MACE-MPA-0 (machine-learned potential) gives orthorhombic V$_{4}$Co (Fmmm, orthorhombic) (at 12 GPa) a compression modulus of 245 GPa.
PET-OMat-S (machine-learned potential) predicts that monoclinic CaV$_{2}$Se$_{4}$ (C2/m, monoclinic) has a compression modulus of 53 GPa.
DFT-HSE06 gives Y2Sb (P4/nmm) a compression modulus of 65 GPa.
DFT-PBEsol gives trigonal GaIn$_{3}$N$_{3}$As (P3m1, trigonal) a compression modulus of 105 GPa.
DFT-HSE06 predicts that rhombohedral Rb$_{4}$CdAs$_{2}$ (R-3m, rhombohedral) (on the lattice of K4CdAs2) has a compression modulus of 22 GPa.
DFT-HSE06 gives CsLi2Br3 (P-4m2) a compression modulus of 17 GPa.
DFT-PBEsol predicts that Ti3TaMn4 (Fmmm) has a compression modulus of 214 GPa.
PET-OMat-S (machine-learned potential) predicts that orthorhombic Ti$_{2}$Co$_{7}$ (Fmmm, orthorhombic) has a compression modulus of 170 GPa.
MACE-MPA-0 (machine-learned potential) gives trigonal ScYAl$_{2}$O$_{6}$ (P-3m1, trigonal) a compression modulus of 174 GPa.
DFT-r2SCAN gives TlIn4I5 (R-3m) a compression modulus of 16 GPa.
MACE-MPA-0 (machine-learned potential) gives tetragonal Pd$_{8}$Li (I4/mmm, tetragonal) (on the lattice of Pd8Cu) a compression modulus of 125 GPa.
PET-MAD-S 1.6 (machine-learned potential) gives trigonal sodium fluorotitanate (P-31m, trigonal) a compression modulus of 50 GPa.
EAM (force field) gives orthorhombic Ag$_{7}$Cu (Cmmm, orthorhombic) a compression modulus of 111 GPa.
PET-MAD-S 1.6 (machine-learned potential) gives rhombohedral Sr$_{2}$PtAg (R3m, rhombohedral) a compression modulus of 35 GPa.
PET-MAD-S 1.6 (machine-learned potential) predicts that InSc2Al4N7 (R3m) has a compression modulus of 173 GPa.
DFT-r2SCAN predicts that cubic BaSrScTiO$_{6}$ (F-43m, cubic) has a compression modulus of 155 GPa.
SOGGA11 predicts that hexagonal MgZrS$_{2}$ (P6$_{3}$/mmc, hexagonal) has a compression modulus of 102 GPa.
SevenNet-l3i5 (machine-learned potential) predicts that Sc4Co2NiZn (R-3m) has a compression modulus of 102 GPa.
DFT-PBEsol predicts that rhombohedral BaTiP$_{2}$ (R-3m, rhombohedral) has a compression modulus of 76 GPa.
PBEsol+D3(BJ) predicts that C15 ScIr$_{2}$ (Fd-3m, cubic) (on the lattice of UIr2) has a compression modulus of 210 GPa.
SevenNet-l3i5 (machine-learned potential) gives CsBH2F2 (P1) a compression modulus of 11 GPa.
DFT-PBEsol gives tetragonal BaCaPt (P4/nmm, tetragonal) a compression modulus of 38 GPa.
DFT-r2SCAN predicts that La2Au6Zn (P-3m1) has a compression modulus of 95 GPa.
PET-OMAD-S (machine-learned potential) gives In3GaAs3Sb (P4/mmm) a compression modulus of 61 GPa.
DFT-PBEsol predicts that MnAu5Ag2 (I4/mmm) has a compression modulus of 152 GPa.
PET-MAD-S 1.6 (machine-learned potential) predicts that Ba2IrRhBi2F2 (P-4m2) has a compression modulus of 54 GPa.
SevenNet-0 (machine-learned potential) predicts that hexagonal RbPbBi (P6$_{3}$mc, hexagonal) (on the lattice of RbSnBi) has a compression modulus of 14 GPa.
DFT-PBEsol gives monoclinic NaBiHf$_{2}$O$_{6}$ (C2/m, monoclinic) a compression modulus of 48 GPa.
PET-OMat-S (machine-learned potential) predicts that monoclinic HgSnAs (C2, monoclinic) has a compression modulus of 29 GPa.
DFT-PBEsol predicts that monoclinic ZrTi$_{2}$V$_{6}$ (C2/m, monoclinic) has a compression modulus of 146 GPa.
DFT (LDA) gives LiSr2AgO4 (P4/mmm) a compression modulus of 107 GPa.
PET-OMat-S (machine-learned potential) gives monoclinic Ca$_{3}$Zn$_{2}$As$_{4}$ (C2/m, monoclinic) a compression modulus of 51 GPa.